| formula | space group | theory | remark | energy of mixing from Ta6FeAl2 and Ta6FeGa2 in the P-62m structure [meV/atom] |
|---|---|---|---|---|
| GaAlFeTa6 | P-6, no. 174 | DFT-PBEsol | doubtful: the cell and its end members may not have kept one structure | -0.033 |